We ran PBEsol on Si_Ga in Al₂GaInO₆ (space group R3) (1 out of 4) and found that its unit cell dimension a is 5.023 Å, its c lattice constant is 13.45 Å, its mean dopant–neighbour distance over the 6 closest atoms is 1.824 Å and its relative change in volume per atom is -0.273 %.

We ran PBEsol on a neutral Ni-on-Fe antisite in NiFe (space group P-6m2) (36-atom cell, Ni-rich) and found that its ΔEf is -0.20 eV.

We ran PBEsol on Va_Sn⁰ (site 1 of 2) in O₈Sn₃Ti (space group Cmmm) (24-site supercell) and found that its calculated max. energy gap near EF is 1.559 eV and its calculated energy of the lowest unoccupied state relative to the highest occupied state is 0.000 eV.

When a sheet of Bi3SbTe6 (space group Cm) (1 layer) is calculated with HSE03, the calculated band gap Eg is 1.21 eV.

We ran HSE06 on a (110)-oriented slab of S₄SnTi (thickness ≈ 8 Å, indices referred to the ordered cell) and found that its calculated band gap Eg is 1.40 eV.

When Ag_Cd⁰ in Ag₃Cd (space group P6₃/mmc) (silver-rich, 24 atoms/cell) is calculated with PET-OMAD-S (machine-learned potential), the ΔEf is 0.05 eV.

When Pb substituting for Mo in W7Mo (space group Pm-3) (25% Pb) is calculated with PBEsol, the DOS near EF (about ±0.4 eV) is 0.563 states/eV per atom.

When Hᵢ⁰ in manganous sulfide (space group R3̄m) (manganese-rich, 28 atoms/cell) is calculated with PBEsol, the ΔEf is 1.35 eV.

We ran PBEsol on Sn_Al in Al₃N₈V₃ (space group R3) (1 out of 6) and found that its unit cell dimension a is 9.785 Å, its c lattice constant is 5.908 Å, its mean dopant–neighbour distance over the 4 closest atoms is 2.039 Å and its relative change in volume per atom is 2.711 %.

We ran PBEsol on Mo₃N₄Ta (space group P3̄m1) and found that its lowest zone-centre optic mode frequency (negative when imaginary) is 106.4 1/cm.

When As₆B₅In (space group Pm) is calculated with PBEsol, the volume is 15.7 Å^3/atom.

When C₂ScTa (space group R3̄m) is calculated with PBEsol, the volume is 11.4 Å^3/atom.